PtTe$_2$ [P$\bar{3}$m1], Na at the Pt position, sublattice concentration 1/9 by MS1 => D(E) averaged from about 0.4 eV below to about 0.4 eV above E$_F$ 0.448 states/eV per atom
Cr8N [P42/mnm], neutral Cr vacancy (14-fold site), 36-atom cell by r²SCAN (remark: doubtful) => spin polarization near E$_F$ -12.69 %, net magnetic moment of the simulation cell (spin only) 3.539 Bohr magnetons, maximum site-projected spin moment 2.276 Bohr magnetons
AlCoRhRu [P3m1], neutral Al-on-Ru antisite, 36-atom host supercell by GGA-PBEsol => mean outward displacement of first-shell atoms from the defect site 0.034 Å, greatest distance moved by any host atom 0.071 Å
Ga2Se2Te [I41md], Cd substituting for Ga, 1 in 12 by GGA-PBEsol => energy of substitution 1.00 eV